Simulation summary

ScPdSn in F-43m; WC; electronic density of states near the Fermi level (within about 0.2 eV) 0.948 states/eV per atom; ⟨v_F⟩ 3.347 10⁵ m/s